Within PBE+D3(BJ), Mo2V2S5Se3 (P3m1) is found to have a volume per atom of 17.8 Å^3/atom.

Within PBEsol, AuScGe (P6_3mc, hexagonal) (+1% biaxial strain in the (11-20) plane) (remark: doubtful: the average over energy may be far from the value at the Fermi level itself, and can even change the other way) is found to have an electronic density of states near the Fermi level (within about 0.2 eV) of 0.306 states/eV per atom.

Within r²SCAN, ordered Ge0.5Si2.5N4 (I-4, tetragonal) (+2.25% biaxial strain in the (100) plane, other dimensions held) is found to have a computed direct gap Eg,dir of 3.767 eV.

Ga6P5As (P-4m2, tetragonal) (+1% uniaxial strain along [100]) was studied in PBEsol, where its unit-cell edge length c equals 16.34 angstrom, its density ρ equals 4.355 g/cc, its average nearest-neighbor distance equals 2.366 angstrom, its minimum first-shell distance around As equals 2.421 angstrom, its longest As bond length in the first coordination shell equals 2.427 angstrom and its ⟨ε⊥⟩ equals -0.230 %.

TiMg2SiO6 (Cm, monoclinic) (on the lattice of Mg2SiGeO6) was studied in PBEsol (remark: doubtful), where its mh* (harmonic average over directions) equals 3.774 m_0.

Within PBE, TaV4CrO12 (Cmmm, orthorhombic) is found to have an electronic density of states near the Fermi level (within about 0.4 eV) of 0.400 states/eV per atom, a spin polarization near the Fermi level of 90.70 % and a largest on-site spin moment of 2.615 μ_B.

ordered Hf0.5Ti0.5O2 (P-42_1m, tetragonal) was studied in PBEsol, where its computed direct gap Eg,dir equals 2.442 eV.

AgNaKI3 (Pmm2, orthorhombic) was studied in PBEsol (remark: without LO-TO splitting), where its maximum zone-center phonon frequency (no LO-TO splitting) equals 192 cm-1.